Computed values

MoGaSi (P3$_2$12), (0001) slab, 6.6 Å film by DFT-PBE → mean distance to the nearest neighbour 2.585 Å, distance between the film's outermost nuclei 4.727 Å, shortest distance between two atoms 2.492 Å
TiMo (P2$_1$/m), (001) slab, 5.1 Å film by DFT-PBE → mean distance to the nearest neighbour 2.433 Å, distance between the film's outermost nuclei 3.476 Å, shortest distance between two atoms 2.433 Å
α-yttrium, (10-10) slab, 15.6 Å film by DFT (r2SCAN) → mean distance to the nearest neighbour 3.513 Å, distance between the film's outermost nuclei 13.60 Å, shortest distance between two atoms 3.451 Å
KSrCO$_3$F (P-6m2), (11-20) slab, 5.2 Å film by DFT (r2SCAN) → mean distance to the nearest neighbour 1.826 Å, distance between the film's outermost nuclei 4.589 Å, shortest distance between two atoms 1.261 Å
Cd$_5$SSe$_2$Te$_2$ (R3m), (11-20) slab, 4.5 Å film by DFT-PBE → mean distance to the nearest neighbour 2.626 Å, distance between the film's outermost nuclei 3.115 Å, shortest distance between two atoms 2.483 Å
ordered In$_{0.5}$Ga$_{0.5}$P (Pmn2$_1$), (100) slab, 6.0 Å film by DFT-PBEsol → mean distance to the nearest neighbour 2.384 Å, distance between the film's outermost nuclei 4.589 Å, shortest distance between two atoms 2.313 Å
rock-salt zirconium monocarbide (Fm-3m), (110) slab, 9.9 Å film by DFT-PBEsol → mean distance to the nearest neighbour 2.230 Å, distance between the film's outermost nuclei 8.040 Å, shortest distance between two atoms 2.180 Å
TiGaSb (Fdd2), (100) slab, 3.9 Å film by DFT-PBEsol → mean distance to the nearest neighbour 2.606 Å, distance between the film's outermost nuclei 3.310 Å, shortest distance between two atoms 2.485 Å
VTaNbC$_3$ (Imm2), (010) slab, 8.7 Å film by DFT-PBEsol → mean distance to the nearest neighbour 2.076 Å, distance between the film's outermost nuclei 6.649 Å, shortest distance between two atoms 1.964 Å
bcc iron, (111) slab, 7.4 Å film by DFT-PBE → mean distance to the nearest neighbour 2.396 Å, distance between the film's outermost nuclei 6.378 Å, shortest distance between two atoms 2.369 Å
InAlO$_3$ (P6$_3$/mmc), (10-10) slab, 5.6 Å film by DFT-PBEsol → mean distance to the nearest neighbour 1.894 Å, distance between the film's outermost nuclei 4.648 Å, shortest distance between two atoms 1.746 Å
K$_2$PtF$_6$ (potassium hexafluoroplatinate(IV)) (P-3m1), (10-10) slab, 15.3 Å film by DFT-PBE → mean distance to the nearest neighbour 2.162 Å, distance between the film's outermost nuclei 13.55 Å, shortest distance between two atoms 1.953 Å
LiGdSe$_2$ (R-3m), (11-20) slab, 4.1 Å film by DFT-PBEsol → mean distance to the nearest neighbour 2.553 Å, distance between the film's outermost nuclei 2.248 Å, shortest distance between two atoms 2.508 Å
NbVAs$_4$ (Cm), (010) slab, 8.4 Å film by DFT-PBE → mean distance to the nearest neighbour 2.529 Å, distance between the film's outermost nuclei 6.918 Å, shortest distance between two atoms 2.413 Å
LiMg$_2$Ag (Fm-3m), (110) slab, 11.8 Å film by DFT-PBE → mean distance to the nearest neighbour 2.852 Å, distance between the film's outermost nuclei 9.725 Å, shortest distance between two atoms 2.791 Å
half-Heusler ScAuSn (F-43m), (110) slab, 6.8 Å film by DFT-PBEsol → mean distance to the nearest neighbour 2.757 Å, distance between the film's outermost nuclei 5.024 Å, shortest distance between two atoms 2.688 Å
ordered NiGe$_{0.5}$Si$_{0.5}$ (P2$_1$/m), (010) slab, 6.8 Å film by DFT-PBE → mean distance to the nearest neighbour 2.284 Å, distance between the film's outermost nuclei 5.302 Å, shortest distance between two atoms 2.250 Å
CoGe (cobalt monogermanide), (100) thin film, about 11 Å thick, with Pd for the outermost Co by DFT-PBEsol → mean distance to the nearest neighbour 2.360 Å, height between the outermost atoms 10.45 Å, distance from a replaced site to the nearest atom of the rest of the film 2.425 Å
TiMoN$_2$ (P-3m1), (10-10) slab, 9.9 Å film by DFT-PBE → mean distance to the nearest neighbour 2.090 Å, distance between the film's outermost nuclei 8.698 Å, shortest distance between two atoms 1.975 Å
hexagonal niobium disilicide, (0001) slab, 11.0 Å film by DFT-PBE → mean distance to the nearest neighbour 2.590 Å, distance between the film's outermost nuclei 8.897 Å, shortest distance between two atoms 2.559 Å
RbC$_2$N$_3$, (100) thin film, about 9 Å thick, with P for the outermost N by DFT-PBEsol → mean distance to the nearest neighbour 1.561 Å, height between the outermost atoms 8.649 Å, distance from a replaced site to the nearest atom of the rest of the film 1.584 Å
YZrCl$_2$ (R3m), two-dimensional structure, 2 layers by PBE+D3(BJ) → mean distance to the nearest neighbour 2.690 Å, height between the outermost atoms 15.20 Å, mean spacing of the layers 9.107 Å
GeSi$_2$N$_4$ (P2$_1$/m), (010) slab, 7.4 Å film by DFT-PBEsol → mean distance to the nearest neighbour 1.708 Å, distance between the film's outermost nuclei 6.518 Å, shortest distance between two atoms 1.610 Å
TiNiGe (Pnma), (010) slab, 7.4 Å film by DFT-PBEsol → mean distance to the nearest neighbour 2.378 Å, distance between the film's outermost nuclei 6.033 Å, shortest distance between two atoms 2.306 Å
L12 MnNi3 (Pm-3m), (111) surface, 4.0 Å film by DFT-PBEsol → mean distance to the nearest neighbour 2.416 Å, distance between the film's outermost nuclei 2.222 Å, shortest distance between two atoms 2.394 Å
La$_2$Ni$_2$I (P-6m2), (11-20) slab, 4.1 Å film by DFT-PBEsol → mean distance to the nearest neighbour 2.641 Å, distance between the film's outermost nuclei 2.632 Å, shortest distance between two atoms 2.292 Å
SrSnS$_2$ (P2$_1$/c), (010) slab, 5.8 Å film by DFT (r2SCAN) → mean distance to the nearest neighbour 2.662 Å, distance between the film's outermost nuclei 2.938 Å, shortest distance between two atoms 2.568 Å
Al$_2$NP (R-3m), (11-20) slab, 9.4 Å film by DFT-PBEsol → mean distance to the nearest neighbour 2.027 Å, distance between the film's outermost nuclei 9.945 Å, shortest distance between two atoms 1.892 Å
rock-salt indium monoselenide (Fm-3m), (110) slab, 10.5 Å film by DFT-PBE → mean distance to the nearest neighbour 2.855 Å, distance between the film's outermost nuclei 8.403 Å, shortest distance between two atoms 2.748 Å
CdZnSSe (P3m1), (11-20) surface, 4.0 Å film by DFT-PBEsol → mean distance to the nearest neighbour 2.328 Å, distance between the film's outermost nuclei 2.417 Å, shortest distance between two atoms 2.252 Å
TiW$_2$ (Fmmm), (100) slab, 6.3 Å film by DFT-PBEsol → mean distance to the nearest neighbour 2.602 Å, distance between the film's outermost nuclei 4.817 Å, shortest distance between two atoms 2.577 Å
ScNbSi$_2$ (Pmn2$_1$), (100) slab, 7.3 Å film by DFT-PBEsol → mean distance to the nearest neighbour 2.502 Å, distance between the film's outermost nuclei 5.763 Å, shortest distance between two atoms 2.375 Å